{"compound": "ScRh5Al7", "space_group": "Imm2", "method": "GGA-PBEsol", "total magnetic moment per atom [μB/atom]": 0.00}
{"compound": "Pt2CoGa", "space_group": "P2/m", "method": "r²SCAN", "remark": "the magnetic order is undecided", "total magnetic moment per atom [μB/atom]": 0.56}
{"compound": "Ti35N36", "space_group": "No. 156", "method": "r²SCAN", "total magnetic moment per atom [μB/atom]": 0.00}
{"compound": "YNi7O12", "space_group": "No. 204", "method": "r²SCAN", "total magnetic moment per atom [μB/atom]": 0.35}
{"compound": "Ba3Al3As5", "space_group": "No. 167", "method": "r²SCAN+rVV10", "total magnetic moment per atom [μB/atom]": 0.00}
{"compound": "Ba2AcZr3AsO8", "space_group": "No. 99", "method": "r²SCAN", "total magnetic moment per atom [μB/atom]": 0.00}
{"compound": "ullmannite-type IrSbS", "method": "r²SCAN+rVV10", "total magnetic moment per atom [μB/atom]": 0.00}
{"compound": "ZrNTe", "space_group": "No. 129", "method": "r²SCAN", "total magnetic moment per atom [μB/atom]": 0.00}
{"compound": "Hg3O(AsO4)", "space_group": "P21/c", "method": "r²SCAN", "total magnetic moment per atom [μB/atom]": 0.00}
{"compound": "TiMoCo2Si2", "space_group": "Pmn21", "method": "r²SCAN", "total magnetic moment per atom [μB/atom]": 0.00}
{"compound": "Pd6Ge2Bi", "space_group": "No. 190", "method": "r²SCAN+rVV10", "total magnetic moment per atom [μB/atom]": 0.00}
{"compound": "CaTe2O2F10", "space_group": "No. 2", "method": "r²SCAN+rVV10", "total magnetic moment per atom [μB/atom]": 0.00}
{"compound": "CeAg2O3", "space_group": "C2/m", "method": "r²SCAN", "total magnetic moment per atom [μB/atom]": 0.00}
{"compound": "Nb2W5C4O2N2", "space_group": "No. 194", "method": "r²SCAN", "total magnetic moment per atom [μB/atom]": 0.00}
{"compound": "Tl2WO4", "space_group": "P-3m1", "method": "r²SCAN+rVV10", "total magnetic moment per atom [μB/atom]": 0.00}
{"compound": "CuGe2N3", "space_group": "No. 36", "method": "r²SCAN", "total magnetic moment per atom [μB/atom]": 0.00}
{"compound": "W2ReRh3", "space_group": "No. 51", "method": "r²SCAN", "total magnetic moment per atom [μB/atom]": 0.00}
{"compound": "Al2CS", "space_group": "No. 164", "method": "r²SCAN", "total magnetic moment per atom [μB/atom]": 0.00}
{"compound": "Al4SeS3", "space_group": "No. 194", "method": "r²SCAN+rVV10", "total magnetic moment per atom [μB/atom]": 0.00}
{"compound": "Ni2MnAl", "space_group": "Fm-3m", "method": "r²SCAN", "total magnetic moment per atom [μB/atom]": 1.20}
{"compound": "CsPd15S2", "space_group": "No. 147", "method": "r²SCAN", "remark": "the magnetic order is undecided", "total magnetic moment per atom [μB/atom]": 0.14}
{"compound": "CoMn2O6", "space_group": "No. 162", "method": "r²SCAN+U+rVV10", "total magnetic moment per atom [μB/atom]": 0.78}
{"compound": "Ga9Sb2IO20F4", "space_group": "No. 12", "method": "optB86b-vdW", "total magnetic moment per atom [μB/atom]": 0.00}
{"compound": "La12PuIr5O36", "space_group": "No. 2", "method": "r²SCAN", "total magnetic moment per atom [μB/atom]": 0.06}